Simulation summary

At the HSE12s level, triclinic Ag4In4S5Se3 (P1, triclinic) (remark: doubtful: it includes the strain energy of another functional's geometry) shows an energy of mixing from AgInS2 and AgInSe2 in the Pna21 structure of 4.119 meV/atom.

According to WC, triclinic Ag4In4S3Se5 (P1, triclinic) (remark: doubtful: it includes the strain energy of another functional's geometry) has an energy of mixing from AgInS2 and AgInSe2 in the Pna21 structure of 0.065 meV/atom.